First-principles data

formula & case & theory & remark & result \\
\hline
Sb_2 on clean Ge(100)-p(2×2) with buckled dimers & lowest form found, unreacted with the surface & rev-vdW-DF2 & the same calculation in r2SCAN+rVV10 missed its lab check; may include a change of the surface itself; the intact adatom is only metastable; a cluster changed between flat and heaped in this method & binding energy per atom against isolated adatoms (positive if bound) 0.38 eV; energy to detach one atom as an isolated adatom 0.75 eV \\
3C-silicon carbide & copper substitutional on silicon, 3C polytype, charge +1, spin 1, about C3v symmetry, nucleus: Cu with 4 C at 2.00 to 2.03 Å, part of the defect and with the most spin & PBEsol on HSE06 geometries & transition-metal guests' couplings missed their lab check; the orbital term is left out, and may be large & axial ⁶³Cu hyperfine coupling b (A∥ = a + 2b) -45.7 MHz \\